formula & space group & theory & remark & alloy formation enthalpy from the Fm-3m parent compounds NbNi$_2$Ga and HfNi$_2$Ga [meV per atom] \\
\hline
HfNb$_2$Ni$_6$Ga$_3$ & Immm, orthorhombic & BEEF-vdW & doubtful: the cell and its end members may not have kept one structure & -3.794 \\